| formula | space group | system | theory | remark | ¹⁴N quadrupole coupling constant e²qQ/h [MHz] | Voronoi spin population of the atom [electrons] |
|---|---|---|---|---|---|---|
| h-BN | P63/mmc | Al on B's site next to N on B's site, at the measured lattice, charge -1, spin 1/2, about C1 symmetry, nucleus: N with 2 B at 1.41 Å and 1 Al at 1.80 Å, 3.4 Å from the atom with the most spin | r2SCAN on HSE06 geometries | this charge is never the stable one; a lower, rearranged state exists | -2.61 | 0.050 |